At the r2SCAN level, cubic iron phosphide (Fe₄P) (space group Pm-3m, cubic) (remark: doubtful) shows a V/N of 14.4 A^3/atom.